First-principles data

According to HSE06, Pb substituting for Ge in BeGeSb2 [I-42d] (1 in 10) has a calculated width of the largest electronic gap close to EF of 0.409 eV and a calculated HOMO-LUMO gap of 0.409 eV.

At the r2SCAN level, Bi_Ca in rock-salt quicklime (1 in every 16 substituted) shows a cell spin magnetic moment of 1 Bohr magnetons and a largest on-site spin moment of 0.231 Bohr magnetons.

At the HSE06 level, Hg_Rb⁰ in Hg₂PdRb₂Cl₈ [#12] (calculated in a cell of 26 atoms) shows an avg. 1NN radial relaxation around the defect (+ outward, − inward) of -0.035 angstrom and a greatest distance moved by any host atom of 0.162 angstrom.

According to LDA, AlRuSr₂O₆ [#225] (remark: not the ground state; doubtful: the moment doesn't fit the electron count, so bands are partly filled on this k-mesh) has a largest on-site spin moment of 0.786 Bohr magnetons.

At the HSE06 level, a (010) slab of WCs₂O₂F₄ [#12] (9.2 Å thick) shows a calculated electronic band gap of 4.08 eV.

At the B3PW91 level, HgCdMg₂Se₄ [#82] shows a calculated electronic band gap of 2.36 eV.

At the HISS level, a (101̄0) slab of Sn₂ZnHf₆ [#189] (13.2 Å thick) (remark: doubtful: it includes the strain energy of another functional's geometry) shows a surface energy per unit area of 2.06 J m⁻².

According to HSE12s, the (100) surface of FeRhNi2 [I4/mmm] (7.1 Å film) (remark: doubtful: it includes the strain energy of another functional's geometry) has a surface energy per unit area of 1.48 J m⁻².

At the PBEsol level, Rh2Sn3Pb [Fmm2] shows a volume of 19.9 Å³/atom.

At the LDA level, a (110) slab of Ga₂AuSc₃ [#123] (4.8 Å thick) (remark: doubtful: it includes the strain energy of another functional's geometry) shows a surface energy per unit area of 1.44 J m⁻².

According to r2SCAN, Vac_Ca⁰ in Au₂Ca [#74] (24-site supercell, μ_Ca at the Ca-rich limit) has a defect formation enthalpy ΔHf of 3.24 eV.

At the HISS level, Na_Li in a sheet of PdLi₂I₆ (1 in every 8 substituted) shows an ionisation energy of 7.04 eV.

According to r2SCAN, Vac_Zr⁰ in Zn₃Ni₂PtZr₃ [#157] (calculated in a cell of 27 atoms) has a density of states within about 0.4 eV of the Fermi energy of 0.666 states/eV per atom.

At the PBEsol+DMFT level, a (110) slab of FeHfScMg [#99] (6.5 Å thick) shows a maximum long-time d-shell magnetic moment in the paramagnetic phase of 0.253 Bohr magnetons, a largest equal-time local magnetic moment of any d shell of 1.759 Bohr magnetons and a mass enhancement m*/m of 1.123.

At the SOGGA level, a (110) slab of Sn₆In₅ [#12] (10.8 Å thick) shows a density of states within about 0.2 eV of the Fermi energy of 0.448 states/eV per atom.

At the MACE-MPA-0 (machine-learned potential) level, CoFeLaAsN [#36] shows a polycrystalline shear wave velocity of 2.691 km/s and a Debye temperature derived from elastic moduli of 368.5 K.